Computed values

When asymmetric coincidence-site-lattice GB in bcc Mo, Σ = 75, 52.2°, (3 -4 0)/(2 -11 10), with F interstitial (site 117 of 129, sorted from most to least stable with an ML potential, 0.67 solute atoms nm⁻²) is calculated with RPBE (remark: not checked against measurements), the binding energy relative to the solute's most stable bulk Mo site, negative when bound is -0.08 eV.